With HSE06 on r2SCAN geometries, we obtain for an O atom (bonded to 1 In and 3 Ga; to 1 In and 2 Ga without the defect; 2.40 Å from the defect) at interstitial H (charge -1; as H on metal; nearest metals Ga at 1.7 Å, Zn at 1.8 Å, Ga at 2.5 Å, In at 2.9 Å and In at 3.2 Å) in amorphous InGaZnO4 (cooled at 3 K/ps) (remark: such values missed their lab check; a learned potential made the glass; usually not the lowest form at this charge) a ¹⁷O C_Q of -3.77 MHz.